[transition-state theory on rev-vdW-DF2//r2SCAN+rVV10 (no better than guessing on published processes)] bare Mo(110) surface versus an amorphous Si3N4 surface with 4.3 NH2 per nm² and 4.3 NH per nm², initial uptake of MoCl5 after the inhibitor 1,3-dimethylimidazol-2-ylidene (100 Pa; a layer with a one-molecule gap in each cell wherever it stays), precursor supplied at 10 Pa (remark: this method missed its lab check on sticking probabilities; first steps on ideal surfaces, not a film's selectivity; one patch of a glass that a learned potential made; the slab has a lower form; this approach missed its lab check on selectivity; uptake on Mo(110) may be too high; uptake on Si3N4 may be too high): log10 of the uptake rate on Mo(110) over that on Si3N4 (250 °C) = 0.0, log10 of the uptake rate on Mo(110) over that on Si3N4 (400 °C) = 0.5